DFT results

- bare TiN(100) surface, surface Ti atom (bonded to H and 5 N; 0.1 Å below the adsorbate-free surface's top heavy atom; one of 2 alike) beside intact adsorbed SiH3(NMe2), coverage = 0.86/nm2: RPBE ΔSCF on r2SCAN+rVV10 geometries (remark: its lab check passed, but had no case like this; its calibration, in a metal, may not carry over) Ti 2p3/2 core-level binding energy (CLBE, Fermi-level reference, aligned to one measured peak) 454.80 eV